DFT results

| formula | symmetry | case | method | work function [eV] | expt. |
|---|---|---|---|---|---|
| monoclinic O2Ru(001) surface | No. 12 | 10.8-Å-thick slab | TM | 5.42 | O2Ru (P42/mnm): work function = 5 eV |